Computed values

r2SCAN on HSE06 geometries predicts that B on Ga's site next to Mg on Ga's site in wurtzite GaN in P63mc (charge 0, spin 1/2, about C1 symmetry, nucleus: Ga with 4 N at 1.92 to 1.94 Å, 1.93 Å from the atom with the most spin) has a ⁶⁹Ga quadrupole coupling constant of 10.5 MHz and a site spin magnetisation (Voronoi-cell integration) of -0.006 electrons.